Simulation summary

Q: What does RPBE give for the (21-34) TB in WC-type MoP (remark: not checked against measurements)?
A: The GBE (grain boundary energy) is 1.632 J/m².

Q: What does r2SCAN ΔSCF on r2SCAN+rVV10 geometries give for an F atom (bonded to Si of the surface) of reacted BF3 (split into BF2 (on O) and F (on Si)) on am-SiO2 with a surface OH concentration of 4.1 per nm² (at a coverage of 0.69/nm²) (remark: its lab check passed, but had no case like this; one small patch, and a learned potential made the glass; the surface is metastable, as it has a lower form; other products may be lower)?
A: The F 1s BE (vs. E_vac of the adsorbate-free surface, one-point calibration to experiment) is 693.30 eV.

Q: What does ωB97M-V//ωB97X-D3(BJ) give for the gas-phase dissociation Re(OH)3⁺ → Re(OH)2⁺ + OH (remark: not checked against measurements; includes a large, rough spin-orbit shift; a ground state's spin is unsure)?
A: The ΔE_diss(0 K) is 4.04 eV.

Task: estimate the LC-ωPBE-D3(BJ)/SMD//B3LYP-D4 result for the aqueous cleavage of the Hf-N bond of Hf(NH2)3-NHHf(NH2)3 (a cluster model of a nitrogen-rich nitride of Hf) by OH⁻ (3 additional explicit water molecules, 1 M etchant, hydrolysis) (remark: this method missed its lab check; the change with temperature is unreliable; the metal has fewer neighbors than in many solids, so may react far more easily than its film; the metal may hold too few waters; ωB97M-V's barriers on metals are below measured ones; forms with a further bridge, which can be much lower, were left out).
Answer: log10 of the pseudo-first-order Eyring rate constant per bond in s⁻¹ at 80 °C and 1 mol/L etchant 4.6

Task: estimate the r2SCAN+rVV10 result for a shorted FeCAP made of (001)-oriented Pca21 Hf0.5Zr0.5O2 and (111)-oriented, nitrogen-terminated NbN electrodes (8 cation planes thick, ordered alloy, rock-salt NbN strained to fit the film, abrupt single-domain model, polarization counted from cubic fluorite, planes counted from the interface that the polarization points away from) (remark: not checked against measurements; an electrode reconstructed).
Answer: mean Bader charge per cation in cation plane 1 2.62 e, mean Bader charge per cation in cation plane 2 2.66 e, mean Bader charge per cation in cation plane 3 2.66 e, mean Bader charge per cation in cation plane 4 2.66 e, mean Bader charge per cation in cation plane 5 2.67 e and mean Bader charge per cation in cation plane 6 2.67 e

Task: estimate the transition-state theory on rev-vdW-DF2//r2SCAN+rVV10 (no better than guessing on published processes) result for the initial uptake of tricarbonyl(trimethylenemethane)ruthenium after the inhibitor benzotriazole (100 Pa; a layer with a one-molecule gap in each cell wherever it stays) on clean Ru(0001) compared with amorphous SiO2 with an OH density of 4.1 nm⁻² (p_precursor = 10 Pa) (remark: this method missed its lab check on sticking probabilities; first steps on ideal surfaces, not a film's selectivity; one patch of a glass that a learned potential made; the limits are for a further step that takes 1 s or no time; the reference surface relaxed to a lower form; the slab has a lower form; this approach missed its lab check on selectivity; uptake on Ru(0001) may be too high; uptake on SiO2 may be too low).
Answer: lower limit of log10 r_uptake(Ru(0001)) − log10 r_uptake(SiO2) at 350 °C 12.0 and orders of magnitude by which uptake on Ru(0001) is faster than on SiO2 at 350 °C, upper limit 14.1

Task: estimate the harmonic transition-state theory on RPBE//rev-vdW-DF2 result for the step in which adsorbed CH3C(O)CHCHCHCH and adsorbed O react to give adsorbed CH3C(O)CHCHCHC and adsorbed OH on Ru(0001) (remark: close to its periodic image, so may depend on the cell's size).
Answer: log10 k_fwd (s⁻¹ per site, unit coverages) at 200 °C -0.4, log10 k_fwd (s⁻¹ per site, unit coverages) at 300 °C 2.0, log10 k_fwd (s⁻¹ per site, unit coverages) at 400 °C 3.7 and log10 of the reverse rate constant in s⁻¹ at 300 °C, per site at unit coverages 5.3

Task: estimate the r2SCAN+rVV10 result for the reaction H* + H* → H2(g) (recombinative desorption) at the two atoms of one dimer (Si-H and Si-H) on Si(001)-(2×1)-H surface in which the nearest equivalent top-layer site not bonded to the reaction site holds one C atom (cell cross-section 2.36 nm² parallel to the surface).
Answer: ΔZPE‡ -0.09 eV and difference in zero-point energy between the separated products and the reactant state (products minus reactant) -0.16 eV

Q: What does HSE06 on r2SCAN geometries give for an O atom (bonded to 1 In and 3 Ga at 1.85 to 2.29 Å) in In-Ga-O in the amorphous phase (In:Ga at. ratio 1:5) (pristine structure from quench run 2) (remark: such values missed their lab check; a learned potential made the glass)?
A: The ¹⁷O quadrupole coupling constant (C_Q) is -4.08 MHz.

Q: What does r²SCAN give for S_O in m-hafnium dioxide (O site with Hf coordination number 3 and average bond distance 2.08 Å, supercell moment 1 μB for charge +3, 0 μB for charge +2) (remark: it has rearranged away from the named sites; one charge is never the lowest (negative U); this method missed its lab check)?
A: The (+2/+3) triple donor level above the valence band is 0.25 eV and the (+2/+3) triple donor level below the conduction band is 4.34 eV.

Task: estimate the RPBE//rev-vdW-DF2 result for the reaction Mo(NH)(OH)* → MoO(NH)* + H* on Mo/N-terminated β-Mo2N(001).
Answer: ETS − EIS, with the adsorbed reactant as initial state 0.89 eV

Q: What does a collision-limit estimate on ωB97M-V//PBE0-D3(BJ) with Lindemann falloff give for the gas-phase reaction Sc(acac)3 → Sc(CH3C(O)CHCO)(acac)2 + CH3 (acac: acetylacetonate) (remark: not checked against measurements)?
A: The log₁₀ kub (s⁻¹), upper bound at T = 300 °C and p(N2) = 100 Pa is -15.7.

Q: What does BEEF-vdW on rev-vdW-DF2 geometries give for an ordered monolayer of the phosphonic acid C18H39O3P (R-PO(OH)2 → RPO3H* + H*, R = octadecyl, H* on a surface anion) on bare Cu2O(111) (4.84 molecules per nm², 3 per cell) (remark: this kind of calculation missed its lab check; such changes were mostly too negative; a non-stoichiometric surface may be more stable; not every molecule is bonded to the surface; protons moved, so the layer isn't quite the equation's product; includes a rearrangement of the surface)?
A: The ΔΦ (vacuum level shift, no band bending) is -1.02 eV.

Q: What does HSE06 on r2SCAN geometries give for a Zn atom (bonded to 5 O; to 4 O without the defect; 3.64 Å from the defect) at an O vacancy (charge +2; the missing O was bonded to 1 In and 3 Zn; nearest metals In at 1.6 Å, Zn at 2.5 Å, Zn at 2.5 Å, Zn at 2.7 Å and Ga at 3.0 Å) in amorphous phase of In-Ga-Zn-O with 1:1:4 cation stoichiometry (remark: such values missed their lab check; a learned potential made the glass; the sign means little, as η is near 1)?
A: The ⁶⁷Zn quadrupole coupling constant (C_Q) is 18.7 MHz.

Q: What does r²SCAN give for an O atom (bonded to 2 In and 1 Zn at 1.93 to 2.13 Å) in In-Zn-O in the amorphous phase (In:Zn at. ratio 1:1) (pristine structure from quench run 3) (remark: such values missed their lab check; a learned potential made the glass)?
A: The ¹⁷O quadrupole coupling constant (C_Q) is 5.27 MHz and the electric field gradient asymmetry parameter is 0.62.

Q: What does DFT-LDA give for SrTiO3 with the perovskite structure ((001) epi layer, fully strained to SrRuO3, sp. gr. P1) (remark: not checked against measurements; its symmetry isn't settled)?
A: The theoretical energy gap is 2.0 eV.